| Compound | Space group | System | Method | Remark | Result |
|---|---|---|---|---|---|
| SnSi4CGe4 | I-4m2 | +4.5% [110]/[001] shear strain | GGA-PBEsol | - | density of states within about 0.2 eV of the Fermi level 0.205 states/eV per atom; energy relative to the unstrained cell 7.295 meV/atom; shear stress 2.596 GPa |
| FeB-type titanium monosilicide | - | +3% [010]/[001] shear strain | r²SCAN+D3(BJ)-ATM | - | density of states within about 0.2 eV of the Fermi level 0.276 states/eV per atom; energy relative to the unstrained cell 4.223 meV/atom; shear stress 3.086 GPa |
| Cs3Rb3Bi2 | P3m1 | +1.6% biaxial strain in the (0001) plane | vdW-DF3-opt1 | - | density of states within about 0.2 eV of the Fermi level 0.816 states/eV per atom |
| L12 NbCo3 | Pm-3m | -1.6% uniaxial strain along [001] | N12 | - | density of states within about 0.2 eV of the Fermi level 1.001 states/eV per atom; mean Fermi velocity 2.590 10⁵ m/s; energy relative to the unstrained cell 2.454 meV/atom; uniaxial stress, positive in tension -4.231 GPa |
| SrCd6As2 | P4/mmm | 3 GPa | HSE | doubtful | density of states within about 0.2 eV of the Fermi level 0.203 states/eV per atom |
| V8Cr | I4/mmm | - | rVV10 | - | density of states within about 0.2 eV of the Fermi level 1.632 states/eV per atom |
| Ru2Ni3Al3Si2 | Amm2 | - | r²SCAN+rVV10+SOC | - | density of states within about 0.2 eV of the Fermi level 0.282 states/eV per atom |
| LaY2B6 | R-3m | (0001)-plane biaxial strain: +2% | r²SCAN | - | density of states within about 0.2 eV of the Fermi level 0.410 states/eV per atom; mean in-plane stress, positive in tension 2.379 GPa |
| Na3RhO4 | I4/mmm | - | r²SCAN | - | density of states within about 0.2 eV of the Fermi level 0.437 states/eV per atom; spin polarisation near the Fermi level 92.96 %; largest spin moment on one atom 0.988 μB |
| TaNbTe4 | R3m | - | HSE06+D3(BJ) | - | density of states within about 0.2 eV of the Fermi level 0.492 states/eV per atom |
| SrCu4P3 | P4/mmm | - | MS-PBEl | - | density of states within about 0.2 eV of the Fermi level 0.286 states/eV per atom |
| NiIr2Se4 | C2/m | -2.4% uniaxial strain along [001], other dimensions held | EV93 | - | density of states within about 0.2 eV of the Fermi level 0.696 states/eV per atom |
| Pb2Se3 | R-3c | (0001)-plane biaxial strain: +0.5% | vdW-DF | - | density of states within about 0.2 eV of the Fermi level 0.887 states/eV per atom |
| Ga2S2Te | R-3m | - | DFT-LDA | - | density of states within about 0.2 eV of the Fermi level 0.245 states/eV per atom |
| Mn2Pd4InBi | R-3m | - | GGA-PBEsol | - | density of states within about 0.2 eV of the Fermi level 0.450 states/eV per atom; spin polarisation near the Fermi level -24.61 %; shear modulus (Hill average) 20.73 GPa; Young's modulus (Hill average) 59.15 GPa; elastic constant C11 197.4 GPa; elastic constant C12 115.6 GPa |
| Ni3Si | Pm-3m | - | GGA-PBEsol | - | density of states within about 0.2 eV of the Fermi level 0.552 states/eV per atom; mean Fermi velocity 1.506 10⁵ m/s |
| Cd3S2Te | Immm | - | r²SCAN-L | - | density of states within about 0.2 eV of the Fermi level 0.107 states/eV per atom |
| CoFeAs | P4/nmm | - | GGA-PBEsol | - | density of states within about 0.2 eV of the Fermi level 0.622 states/eV per atom; spin polarisation near the Fermi level -55.00 %; shear modulus (Hill average) 74.45 GPa; Young's modulus (Hill average) 197.1 GPa; elastic constant C11 255.5 GPa; elastic constant C12 147.3 GPa |
| CsRbNbCl4Br2 | I-4m2 | - | DFT-LDA | - | density of states within about 0.2 eV of the Fermi level 1.160 states/eV per atom |
| PdIn5 | P4/mmm | +1.5% uniaxial deformation along [110] | WC | - | density of states within about 0.2 eV of the Fermi level 0.380 states/eV per atom |
| Rh2NiCuAl4 | Amm2 | cell parameters taken from Co2NiCuAl4 | r²SCAN+rVV10 | - | density of states within about 0.2 eV of the Fermi level 0.340 states/eV per atom |
| RhSn2 | I4/mcm | (110)-plane biaxial strain: +2% | r²SCAN | - | density of states within about 0.2 eV of the Fermi level 0.397 states/eV per atom; energy relative to the unstrained cell 9.337 meV/atom; mean in-plane stress, positive in tension 3.901 GPa |
| HfMnIrRh | F-43m | - | r²SCAN | - | density of states within about 0.2 eV of the Fermi level 0.290 states/eV per atom; mean Fermi velocity 4.184 10⁵ m/s; spin polarisation near the Fermi level 43.27 %; shear modulus (Hill average) 76.00 GPa; Young's modulus (Hill average) 202.8 GPa; elastic constant C11 262.8 GPa |
| Cr2Co3Sn2 | R3m | (0001)-plane biaxial strain: +1% | GGA-PBEsol | - | density of states within about 0.2 eV of the Fermi level 1.069 states/eV per atom; spin polarisation near the Fermi level 89.52 %; largest spin moment on one atom 2.481 μB; energy relative to the unstrained cell 2.693 meV/atom; mean in-plane stress, positive in tension 3.128 GPa |
| PtAlIn | P4/nmm | +1.5% uniaxial deformation along [100] | r²SCAN | - | density of states within about 0.2 eV of the Fermi level 0.372 states/eV per atom; energy relative to the unstrained cell 1.575 meV/atom; uniaxial stress, positive in tension 1.621 GPa |
| Mo3Co2Cu3 | P-62m | - | r²SCAN | - | density of states within about 0.2 eV of the Fermi level 0.981 states/eV per atom |
| Cr2Ni2C | R-3m | cell parameters taken from Cr2Rh2C | r²SCAN | - | density of states within about 0.2 eV of the Fermi level 1.102 states/eV per atom; spin polarisation near the Fermi level 15.67 %; largest spin moment on one atom 1.727 μB |
| ordered Zr1.5Ti0.5NbGe2 | Amm2 | - | r²SCAN+rVV10 | - | density of states within about 0.2 eV of the Fermi level 0.436 states/eV per atom |
| ordered NiSn0.25Si0.75 | Cmm2 | - | r²SCAN | - | density of states within about 0.2 eV of the Fermi level 0.273 states/eV per atom; shear modulus (Hill average) 61.54 GPa; Young's modulus (Hill average) 163.6 GPa; Poisson's ratio (Hill average) 0.329; longitudinal speed of sound in a polycrystal 5.812 km/s; transverse speed of sound in a polycrystal 2.933 km/s |
| W3CrB4 | Imm2 | - | DFT-LDA | - | density of states within about 0.2 eV of the Fermi level 0.443 states/eV per atom |
| HgSc2Zr | P4/mmm | - | r²SCAN+rVV10 | - | density of states within about 0.2 eV of the Fermi level 0.918 states/eV per atom; mean Fermi velocity 2.659 10⁵ m/s |
| U2NBiTe2 | P-4m2 | - | GGA-PBEsol | - | density of states within about 0.2 eV of the Fermi level 2.445 states/eV per atom; spin polarisation near the Fermi level 85.40 %; largest spin moment on one atom 2.158 μB |